Calculated properties

Li4BaSrCaSi2N6 (space group P1); HSE06; calculated smallest direct gap 3.37 eV; calculated energy gap including spin-orbit interaction 3.31 eV